DFT-PBEsol gives Al$_3$Ta$_3$N$_8$ (Pm, #6) ((001) biaxial strain, ε = -0.75%) (remark: doubtful) a hole mass (harmonic mean over directions) of 1.952 m_e. GLLB-SC predicts that ordered WS$_{1.5}$Se$_{0.5}$ (P3m1, #156) has a hole mass (harmonic mean over directions) of 0.695 m_e. DFT (LDA) predicts that ordered Hf$_{0.25}$Ti$_{0.75}$O$_2$ (C222, #21) (+2.4% uniaxial deformation along [010]) (remark: doubtful) has a hole mass (harmonic mean over directions) of 2.796 m_e. DFT-PBEsol gives Sn$_2$Ge$_3$S$_2$Te$_3$ (Cm, #8) (remark: doubtful: the gap is so narrow that the bands may be inverted) a hole mass (harmonic mean over directions) of 0.103 m_e.